First-principles data

formula & case & theory & remark & log10 of the uptake rate on Ru(0001) over that on SiO2 (150 °C) & log10 of the uptake rate on Ru(0001) over that on SiO2 (250 °C) & log10 of the uptake rate on Ru(0001) over that on SiO2 (350 °C) \\
\hline
bare Ru(0001) vs. a-SiO2 (4.1 OH/nm²) & initial uptake of dicarbonyl(cyclopentadienyl)(ethyl)ruthenium after the inhibitor aniline (100 Pa; a full layer wherever it stays), at 10 Pa precursor & transition-state theory on r2SCAN+rVV10 (no better than guessing on published processes) & this method missed its lab check on sticking probabilities; first steps on ideal surfaces, not a film's selectivity; one patch of a glass that a learned potential made; the slab has a lower form; this approach missed its lab check on selectivity; uptake on Ru(0001) may be too high; uptake on SiO2 is rough & 6.3 & 6.1 & 5.9 \\